| Compound | Symmetry | Method | Remark | E_f [eV/atom] |
|---|---|---|---|---|
| RuNi3Cu3Al | R3m | SOGGA | doubtful: it includes the strain energy of another functional's geometry | -0.01 |
| CaPdAu | Imma | SevenNet-0 (machine-learned potential) | - | -0.71 |
| Mg2La3Sn | Cmmm, no. 65 | DFT-HSE06 | doubtful: it includes the strain energy of another functional's geometry | -0.44 |
| IrCu4Al5 | C2/m, no. 12 | SCAN+rVV10 | doubtful: it includes the strain energy of another functional's geometry | -0.46 |